Computed values

Crystal	Case	Theory	Restoring force on the nitrogen atom at t = 5.26 fs [eV/Å]	Restoring force on the nitrogen atom at t = 11.23 fs [eV/Å]	Restoring force on the nitrogen atom at t = 17.38 fs [eV/Å]	Restoring force on the nitrogen atom at t = 27.39 fs [eV/Å]	Restoring force on the nitrogen atom at t = 43.31 fs [eV/Å]	Restoring force on the nitrogen atom at t = 62.54 fs [eV/Å]
(100)-oriented molybdenum with 10.1 × 10¹⁴ nitrogen atoms/cm² added to its bare surface	recoil ejection of N from the surface, outermost N atom with 5 N-Mo bonds to the surface, 7.976 eV recoil along the outward surface normal, 0.79 nm² cell, 0 K, single trajectory	r²SCAN molecular dynamics	3.47	4.47	3.85	1.91	0.84	0.45